DFT results

formula, case, theory, remark, result
unpassivated Cu(100) surface, "reaction MoO2Cl2 → MoO2Cl* + Cl* (dissociative adsorption), A = 1.01 nm² per surface cell", RPBE//r²SCAN+rVV10, not checked against measurements, "adsorption energy before reaction, E(adsorbed) − E(separated) 0.03 eV; energy of reaction, from isolated reactants to product 0.02 eV; energy of reaction from isolated reactants to product, at the best site identified -0.27 eV"
clean Ge(001)-2×1 whose outermost atomic layer is Si, "reaction SiH4(g) → SiH3* + H* (dissociative adsorption) at the two atoms of one dimer (bare Si and bare Si), A = 2.56 nm² per surface cell", r²SCAN+rVV10, not checked against measurements, "adsorption energy before reaction, E(adsorbed) − E(separated) -0.38 eV; energy of reaction, from isolated reactants to product -2.24 eV"
H-covered Si(001)-2×1 with rebonded SB steps, "reaction SiH4(g) + H* → SiH3* + H2(g) (exchange with a surface group; the molecule's Si atom gives one of its own H atoms to the leaving group, and takes the surface's) at a surface Si atom that is rebonded to a step, A = 4.73 nm² per surface cell", ωB97M-V//r²SCAN+rVV10 with a CCSD(T) cluster correction, not checked against measurements, "adsorption energy before reaction, E(adsorbed) − E(separated) -0.26 eV; E_rxn (separated products vs. separated reactants) -0.13 eV; reaction energy from separated reactants to adsorbed products, before desorption -0.20 eV; desorption energy of the gaseous product 0.07 eV"
H-covered AlN(0001)-2×2 with N adatoms, "reaction In(CH3)3(g) + H* → In(CH3)2* + CH4(g) (exchange with a surface group; the molecule's C atom bonds to the surface group's H atom, and the rest of the molecule stays on the surface) at a surface N adatom, 1.00 nm² cell", RPBE//r²SCAN+rVV10, not checked against measurements, "adsorption energy before reaction, E(adsorbed) − E(separated) -0.06 eV; E_rxn (separated products vs. separated reactants) -0.35 eV; reaction energy from separated reactants to adsorbed products, before desorption -0.30 eV; desorption energy of the gaseous product -0.05 eV"
hydroxylated α-cristobalite SiO2(101) with 4.9 single silanols per nm², "reaction O-H* + RuCpEt(CO)2 → O-Ru(C5H5)(CO)2* + C2H6 (first ligand exchange), A = 1.63 nm² per surface cell", r²SCAN+rVV10, not checked against measurements, "adsorption energy before reaction, E(adsorbed) − E(separated) -0.73 eV; E_rxn (separated products vs. separated reactants) -0.67 eV; E(separated products, best site found) − E(separated reactants) -0.78 eV; reaction energy from separated reactants to adsorbed products, before desorption -0.89 eV; desorption energy of the gaseous product 0.22 eV"
"Ge(111), with one F on each top Ge atom", "etch step (*Ge)3GeF + HF(g) → (*Ge)2GeF2 + *GeH (HF breaking the Ge-Ge back bond), 1.25 nm² cell", r²SCAN+rVV10, not checked against measurements; a structure isn't fully relaxed, E_ads = E(surface + reactant) − E(surface) − E(reactant) -0.41 eV; ΔE_rxn from isolated reactants to product 0.46 eV
"Ru (0001) surface, no adsorbates", "etch step HCl(g) → Cl (on 3 Ru) + H (on 3 Ru) (HCl breaking its H-Cl bond), surface area of 1.01 nm² per cell", RPBE//r²SCAN+rVV10, not checked against measurements, E_ads of the reactant prior to reaction (more negative = stronger binding) 0.14 eV; reaction energy referenced to the separated reactants -1.54 eV
LaF3(0001), "ligand transfer F* + SiHCl(CH3)2 → Cl* + SiHF(CH3)2, which hands Cl to a top La atom (originally bonded to 9 F), 1.33 nm² cell", HSE06-D3(BJ)//r²SCAN+rVV10, not checked against measurements, "E_ads of the reactant prior to reaction (more negative = stronger binding) -0.67 eV; reaction energy at infinite separation of both reactants and products -0.52 eV; reaction energy from the separated reactants to the adsorbed products, before desorption -0.36 eV"